Computed values

GeSi₇ (space group P4̄m2), uniaxially strained by -3% along [001]; HSEsol; calculated Eg: 0.58 eV
MgCd₅Te₆ (space group C222), +1.5% shear, axes [010] and [001]; DD-r2SCANH; calculated Eg: 2.13 eV
Mg₂Cd₂ZnTe₅ (space group R3m); DFT-PBEsol; calculated Eg: 1.04 eV
ScZrV2Sb2 (space group I4mm); PBEsol+DMFT; calculated Eg: 0.00 eV
HfTe₄ (space group P4/mcc); DFT-PBEsol; calculated Eg: 0.00 eV
NbWTiC3 (space group P3m1), on the lattice of NbWSiC3; HISS+SOC; calculated Eg: 0.00 eV
ScRh₂NiB (space group P4/mmm); DFT-r2SCAN; calculated Eg: 0.00 eV
CdHgMg₄S₆ (space group P3m1); DFT (LDA); calculated Eg: 1.11 eV